Calculated properties

* FeNi5(010) surface (Cmmm, #65), t_film = 5.2 Å: MEAM (force field) surface energy 1.97 J/m2
* TaNbWMo3(001) surface (P2_1/m, #11), t_film = 8.5 Å: SevenNet-l3i5 (machine-learned potential) surface energy 3.18 J/m2